crystal  space group  system  theory  remark  result
YTiAg4  Cmmm  -  PET-OMat-S (machine-learned potential)  -  shear modulus (Hill average) 24.81 GPa; Young's modulus (Hill average) 67.65 GPa; Poisson's ratio (Hill average) 0.363; longitudinal speed of sound in a polycrystal 3.783 km/s; transverse speed of sound in a polycrystal 1.752 km/s; elastic Debye temperature 218.4 K
As2 B4 Ga1 P2 Sb1  P1  -  PET-OMAD-S (machine-learned potential)  -  bulk modulus 122 GPa
MoAgNi2  I-4m2  -  GGA-PBEsol  -  elastic constant C13 171.8 GPa; elastic constant C33 307.1 GPa; elastic constant C44 90.19 GPa; Drude plasma energy (mean over directions) 3.578 eV; Drude plasma energy (in the basal plane) 4.157 eV; Drude plasma energy (along c) 1.959 eV
MoPt3  Pm-3m  on the lattice of CrPt3  r²SCAN  -  magnetic moment 0.5 μB/atom
As2 Cu1 Pd1 Sr2  P-6m2  -  WC  -  volume 23 Å³/atom
Cs3 P1 S3  R3m  -  GGA-PBEsol  -  formation energy -1.0 eV/atom
Ca3 S4 Sb2 Te2  R-3m  -  HSE  doubtful: it includes the strain energy of another functional's geometry  formation energy -1.3 eV/atom
F1 H1 O1 Th1  R-3m  -  DFT-LDA  -  formation energy -3.0 eV/atom
Cu2 Hf1 S4 Zn1  I-42m  -  r²SCAN50  -  volume 20 Å³/atom
Al2 O3 S5 W2  Imm2  -  GGA-PBEsol  -  highest zone-centre vibration of the computed cell 715.5 cm⁻¹
CdSiP2 (cadmium silicon phosphide)  I-42d  +0.5% [100] uniaxial strain  HSE  -  volume 21 Å³/atom
Al1 La1 S2  P21/m  -  mTASK  doubtful  hole mass (harmonic mean over directions) 0.811 m_e
Cu1 Mg3 Rh2  P4/mmm  -  vdW-DF2  without LO-TO splitting  highest zone-center phonon 301 cm-1
CuAg4In3  P-6m2  on the lattice of AuAg4In3  AM05  doubtful  density of states within about 0.2 eV of the Fermi level 0.383 states/eV per atom
SrBa3S4  Cmmm  -  r²SCAN  -  hole mass (harmonic mean over directions) 0.609 m_e
Ge2 Ni1 Pd2 Pt1  P-4m2  -  SevenNet-l3i5 (machine-learned potential)  -  lowest optical phonon at the zone centre (negative if imaginary) 61.42 cm⁻¹